First-principles data

Task: estimate the PW91 result for YScInN3 (No. 44).
Answer: theoretical band gap 1.21 eV

Task: estimate the PET-OMat-S (machine-learned potential) result for GaAl2 (No. 164) (remark: without LO-TO splitting).
Answer: top optical phonon 270 cm-1

Task: estimate the PET-OMat-S (machine-learned potential) result for PbRuO3 (No. 74).
Answer: volume 12.6 Å³/atom

Q: What does MACE-MPA-0 (machine-learned potential) give for cadmium metastannate (No. 12)?
A: The lowest optical phonon at the zone centre (negative if imaginary) is -76.63 cm⁻¹.

Q: What does DFT-PBE give for ordered Cd0.5Hg0.5Te (No. 156) (P3m1-ordered, unlike-pair fraction 25%)?
A: The energy relative to the P3m1 order with 38% unlike pairs is -0.717 meV/atom.

Task: estimate the revPBE+D3(BJ) result for MgSnO2 (No. 11) (+1% strain along [010], no Poisson relaxation).
Answer: hole mass (harmonic mean over directions) 1.122 m_e, energy relative to the unstrained cell 0.278 meV/atom and uniaxial stress, positive in tension 0.811 GPa

Q: What does DFT (r2SCAN) give for ordered Sr0.5Ca0.5SnO3 (No. 51) (Pmma-ordered, unlike-pair fraction 67%)?
A: The volume is 13.0 Å³/atom.

Task: estimate the DFT (r2SCAN) result for 19H-silicon carbide (-0.5% isotropic strain within the (10-10) plane).
Answer: lattice constant c 47.60 Å, density 3.252 g/cm³, mean distance to the nearest neighbour 1.878 Å, shortest distance from C to its first shell of neighbours 1.877 Å, longest distance from C to its first shell of neighbours 1.886 Å and strain normal to the (10-10) plane 0.152 %
In experiments on unstrained SiC (19H, P3m1), a = 3.08, c = 47.85 Å. In experiments on unstrained SiC (2H, P63mc), the density is 3.214 g/cm³ (293 K).

Q: What does WC give for CaIrO3-type gallium oxide (remark: doubtful: it includes the strain energy of another functional's geometry)?
A: The energy of formation is -1.68 eV/atom.
As measured, Ga2O3 (C2/m) has a formation enthalpy of -1079 kJ/mol.

Q: What does GLLB-SC give for CsSnClIBr (P4/mmm)?
A: The theoretical band gap is 0.73 eV.

Q: What does MACE-MPA-0 (machine-learned potential) give for ordered Hf0.5Zr0.5O2 (No. 59) (+0.8% isotropic strain within the (001) plane)?
A: The energy relative to the unstrained cell is 2.440 meV/atom and the mean in-plane stress, positive in tension is 4.194 GPa.

Task: estimate the RPBE result for a nanosheet of ordered Hf0.5Zr0.5Se1.5Te0.5 (remark: doubtful).
Answer: density of states within about 0.2 eV of the Fermi level 0.122 states/eV per atom